We ran r²SCAN on RhRu3Te8 (#148) and found that its mass density is 8.83 g/cm³, its decomposition energy (negative if stable) is 20 meV per atom, its atomisation energy per atom is 3.94 eV/atom and its DOS at EF is 0.39 per eV per atom.
When Lu16NiTi15O56 (#166) is calculated with r²SCAN, the mass density is 7.47 g/cm³, the decomposition energy (negative if stable) is 19 meV per atom and the atomisation energy per atom is 6.96 eV/atom.
We ran r²SCAN on Ti2BN (P63mc) and found that its mass density is 4.91 g/cm³, its decomposition energy (negative if stable) is 68 meV per atom, its atomisation energy per atom is 6.48 eV/atom and its DOS at EF is 0.48 per eV per atom.
We ran r²SCAN on BaSO4 (#141) and found that its mass density is 4.48 g/cm³, its decomposition energy (negative if stable) is 38 meV per atom and its atomisation energy per atom is 5.14 eV/atom. Measurements on BaSO4 (Pnma) find a cohesive energy of 2929 kJ/mol (298 K, standard enthalpy of atomisation). Measurements on BaSO4 (baryte, Pnma) find a density of 4.48 g/cm³ (293 K).
When Hf14Ge3N12 (P-6m2) is calculated with r²SCAN, the mass density is 12.81 g/cm³ and the DOS at EF is 0.252 per eV per atom.
We ran r²SCAN on Ni12Au7Ga4 (C2/m) and found that its mass density is 12.22 g/cm³, its decomposition energy (negative if stable) is 101 meV per atom, its atomisation energy per atom is 4.06 eV/atom and its DOS at EF is 0.54 per eV per atom.
When Co2ScAl3O8 (#4) is calculated with r²SCAN+U, the mass density is 4.39 g/cm³ and the decomposition energy (negative if stable) is 73 meV per atom.
When ZrSe (#129) is calculated with r²SCAN, the mass density is 6.75 g/cm³, the decomposition energy (negative if stable) is 157 meV per atom, the atomisation energy per atom is 5.51 eV/atom and the DOS at EF is 0.65 per eV per atom.
We ran r²SCAN+rVV10 on Tl(IO3)(SeO4) (#4) and found that its mass density is 6.12 g/cm³, its decomposition energy (negative if stable) is -2 meV per atom and its atomisation energy per atom is 3.25 eV/atom.
We ran r²SCAN on Sc7Co8Sn7 (#146) and found that its mass density is 6.41 g/cm³, its decomposition energy (negative if stable) is 84 meV per atom, its atomisation energy per atom is 4.41 eV/atom and its DOS at EF is 0.54 per eV per atom.
When TlGa3O6 (#33) is calculated with r²SCAN, the mass density is 7.47 g/cm³, the decomposition energy (negative if stable) is 36 meV per atom and the atomisation energy per atom is 4.49 eV/atom.
When In2HfN2 (#164) is calculated with r²SCAN, the mass density is 8.37 g/cm³, the decomposition energy (negative if stable) is 178 meV per atom and the atomisation energy per atom is 4.87 eV/atom.
We ran r²SCAN on KLa3B24 (#229) and found that its mass density is 4.11 g/cm³, its decomposition energy (negative if stable) is -10 meV per atom, its atomisation energy per atom is 6.30 eV/atom and its DOS at EF is 0.08 per eV per atom.
When Cs4CaI6 (R-3c) is calculated with r²SCAN+rVV10, the mass density is 4.06 g/cm³, the decomposition energy (negative if stable) is 4 meV per atom and the atomisation energy per atom is 3.10 eV/atom.
When Ba5Sr2O5(O2)2 (#2) is calculated with r²SCAN, the mass density is 5.57 g/cm³, the decomposition energy (negative if stable) is 27 meV per atom and the atomisation energy per atom is 4.99 eV/atom.
When Ti4N3 (#65) is calculated with r²SCAN, the mass density is 5.17 g/cm³, the decomposition energy (negative if stable) is 14 meV per atom, the atomisation energy per atom is 6.48 eV/atom and the DOS at EF is 0.52 per eV per atom.